Calculated properties

formula	space group	system	functional	result
As₂Ga₃P	Pm	neutral vacancy on the As sublattice (V_As) (site 2 of 4), supercell of 24 atoms	r2SCAN meta-GGA	calculated gap between filled and empty levels 0.000 eV
Al₂As₇Ga₄In	R3m	neutral vacancy on the As sublattice (V_As) (site 2 of 7), supercell of 42 atoms	HSE06 hybrid DFT	calculated gap between filled and empty levels 0.000 eV; net spin moment of the cell 1 μB; largest spin moment on one atom 0.072 μB
HgTe	F-43m	Rh substitutional on Hg (Rh_Hg), 1 of 16 replaced	r2SCAN meta-GGA	calculated gap between filled and empty levels 0.000 eV
HgSb₄Sn₂Zn	I-4	-	HSE06 hybrid DFT	calculated gap between filled and empty levels 0.066 eV
In₂S₅Zn₂	R3m	Se substitutional on S (Se_S) (next to 1 Zn), 1 of 20 replaced	DFT-LDA	calculated gap between filled and empty levels 0.028 eV
chalcopyrite As₂GeMg	-	Pt substitutional on Mg (Pt_Mg), 1 of 8 replaced	HLE17	calculated gap between filled and empty levels 0.000 eV
InNaSeTe	Cc	Sb substitutional on Te (Sb_Te), 1 of 8 replaced	DD-r2SCANH	calculated gap between filled and empty levels 1.801 eV; net spin moment of the cell 1 μB; largest spin moment on one atom 0.485 μB
Ga₇InPSb₇	Cm	-	rev-vdW-DF2	calculated gap between filled and empty levels 0.027 eV
AgCoZr₄	P4/mcc	Hf substitutional on Zr (Hf_Zr), 1 of 16 replaced	DFT (PBEsol)	calculated gap between filled and empty levels 0.000 eV
ZrVO4	C2/m	-	r2SCAN meta-GGA	calculated gap between filled and empty levels 0.930 eV
AlAs₈In₇	I-4m2	neutral As-on-In antisite defect (As_In) (site 3 of 3), supercell of 32 atoms	GAM	calculated gap between filled and empty levels 0.000 eV
tetradymite-type Sb₂SeTe₂	R-3m	-	DFT-LDA	calculated gap between filled and empty levels 0.079 eV
In₄O₁₂Sn₃	P1	Hg substitutional on In (Hg_In) (site 3 of 4), 1 of 8 replaced	DFT-LDA	calculated gap between filled and empty levels 0.229 eV
weberite-type Na₂O₇Te₂	-	Ag substitutional on Na (Ag_Na) (site 1 of 2), 1 of 8 replaced	HSEsol	calculated gap between filled and empty levels 1.118 eV; net spin moment of the cell 0.000 μB; largest spin moment on one atom 0.000 μB
Pb₇S₅Se₂	I4/mmm	neutral vacancy on the S sublattice (V_S) (site 3 of 3), supercell of 28 atoms	DFT-LDA	calculated gap between filled and empty levels 0.000 eV
wurtzite BP	P63mc	Pd substituting for B, 1 in 36	HSE06 hybrid DFT	calculated gap between filled and empty levels 0.000 eV
Cd₂Hg₅Te₇	I-4m2	neutral Hg-on-Te antisite defect (Hg_Te) (site 2 of 4), supercell of 28 atoms	r2SCAN+D4	calculated gap between filled and empty levels 0.000 eV
InAl4BAs6	P3m1	-	PBE0-1/3	calculated gap between filled and empty levels 1.447 eV
K₂O₄Rb₂Rh	C2/m	Pt substitutional on Rh (Pt_Rh), 1 of 4 replaced	HSE06 hybrid DFT	calculated gap between filled and empty levels 1.208 eV; net spin moment of the cell 11 μB; largest spin moment on one atom 1.540 μB
SnGe4Se3Te2	Cm	neutral Se vacancy (site 1 of 3), 30-atom cell	DFT (PBEsol)	calculated gap between filled and empty levels 0.000 eV
SrP3	C2/m	Pb substituting for P (site 4 of 4), 1 in 24	HSE06 hybrid DFT	calculated gap between filled and empty levels 0.000 eV
WMoS2Te2	R3m	Bi substituting for S (next to 3 Mo), 1 in 8	HSE06 hybrid DFT	calculated gap between filled and empty levels 0.000 eV
As₃In₆P₂Sb	P1	neutral As-on-In antisite defect (As_In) (site 6 of 6), supercell of 24 atoms	BEEF-vdW	calculated gap between filled and empty levels 0.000 eV
Li₂Sb	P31c	-	DFT-LDA	calculated gap between filled and empty levels 0.000 eV